Compound; Space group; Case; Method; Result; experimental value
SeSn; R3̄m, no. 166; -; HSE06+D3; volumetric mass density 6.12 g/cm^3; SeSn (orthorhombic, Pnma): density = 6.179 g/cm³ (300 K)
PbTeS3; P212121; temperature: 300; Boltzmann equation in PET-MAD, on a structure that the potential relaxed and DFT didn't; "average phonon thermal conductivity at room temperature from Boltzmann transport with an ML potential 0.40 W/m·K; lattice thermal conductivity along the most conductive direction at room temperature from the Boltzmann transport equation with a machine-learned potential 0.48 W/m·K; MLIP-BTE phonon thermal conductivity at room temperature, minimised over all directions 0.34 W/m·K; κ_L anisotropy (max/min) at room temperature from the phonon BTE with an ML potential 1.41; average lattice thermal conductivity without isotope scattering at room temperature from the Boltzmann transport equation with a machine-learned interatomic potential 0.40 W/m·K; mean frequency-normalised phonon linewidth at room temperature from MLIP-based Boltzmann transport 7.5 %"; -
CuAu2; I4/mmm; -; GGA-PBEsol; "volumetric mass density 16.70 g/cm^3; electronic density of states at the Fermi level N(E_F) 0.29 per eV per atom"; -
Be₂O₇P₂; C2/m, no. 12; -; HSE; theoretical minimum vertical gap between the valence and conduction bands 8.28 eV; -
AgGa2O4H; R-3m; -; r²SCAN, of the electrons alone, at long wavelengths; "optical birefringence 0.082; n 2.146"; -
CoH₅NaRb; Pmmm, no. 47; -; r²SCAN; net magnetic moment μ 0.00 μ_B/atom; -
La2CoMnO6; R-3; -; PBEsol, harmonic; "maximum phonon frequency (PBEsol) 628 cm⁻¹; PBEsol frequency of the most unstable phonon mode (negative, or 0 if no mode is unstable) 0 cm⁻¹; softest optical mode frequency at q = 0 in GGA-PBEsol (negative if unstable) 37 cm⁻¹"; -
LiP₃S₂; P2₁/m, no. 11; -; r²SCAN; mean atomic volume 21.1 Å^3/atom; -